Compound	Space group	Case	Theory	Result
(110)-oriented intermetallic Zr8Sn surface	I4/mmm	6.8 Å film	HSE06 hybrid DFT	calculated band gap 0.00 eV
(010)-oriented intermetallic Y2Rh2In surface	Immm	11.6 Å film	r²SCAN+D3(BJ)	work function 3.68 eV